Simulation summary

PBEsol on HSE06 geometries gives Si on Hf's site in HfO2 (Pca21) (charge -1, spin 1/2, about C1 symmetry, nucleus: O with 3 Hf at 2.06 to 2.12 Å, 2.79 Å from the atom with the most spin) (remark: the electron may be partly the host's own) a ¹⁷O A$_{iso}$ of -21.8 MHz, an axial component of the ¹⁷O hyperfine tensor, (A∥ − A$_{iso}$)/2 of -3.26 MHz, an oxygen-17 quadrupole coupling constant (QCC) of 1.35 MHz and a spin density integrated over the atom's Voronoi cell of 0.040 electrons.

r2SCAN on HSE06 geometries gives Ag on Si's site in α-quartz SiO2 (P3221) (charge -2, spin 1/2, about C2 symmetry, nucleus: O with 2 Si at 1.62 to 1.65 Å, 4.43 Å from the atom with the most spin, mean of 2 alike) (remark: in a test radical the isotropic part was over 25% off the all-electron value) a ¹⁷O A$_{iso}$ of -2.44 MHz and an axial component of the ¹⁷O hyperfine tensor, (A∥ − A$_{iso}$)/2 of -2.07 MHz.